Computed values

Hf₃MnSe₆ (space group R-3) / r²SCAN / per-atom electron population of the occupied Mn(3d) states 5.4 / occupied Mn 3d band center relative to the Fermi level -3.63 eV / per-atom electron population of the occupied Hf(5d) states 2.9 / per-atom electron population of the occupied Se(4p) states 4.6 / occupied Se 4p band center relative to the Fermi level -4.18 eV